DFT results

Calculations on NiIr₃Zn₄ (I4/mmm) with r²SCAN yield a resistivity–mean free path product along the worst axis of 11.5 ×10⁻¹⁶ Ω m².
With r²SCAN, we obtain for Ba₂PtAg (Amm2) a resistivity–mean free path product along the worst axis of 24.7 ×10⁻¹⁶ Ω m².
Calculations on Y₂Rh₅Ga₂Bi (P4/mbm) with r²SCAN yield a resistivity–mean free path product along the worst axis of 159 ×10⁻¹⁶ Ω m².
With r²SCAN, we obtain for La₇Sn₃C₂ (Cmmm) a resistivity–mean free path product along the worst axis of 41.5 ×10⁻¹⁶ Ω m².